We ran r²SCAN on ordered Si$_{0.75}$Ge$_{0.25}$ (C2, #5) and found that its alloy formation energy referenced to the P43212 phases of germanium and silicon is 18.53 meV/atom.